P-on-Si substitution with 3 Ni, 2 Ge and 1 Si neighbours at the a-Ni0.50(Si,Ge)0.50-on-Si0.5Ge0.5 contact (layer 1, site 3, sample 3) by HSE06 (VASP, unrelaxed) → bulk-to-site segregation energy -0.982 eV, Φ_Bn shift -0.130 eV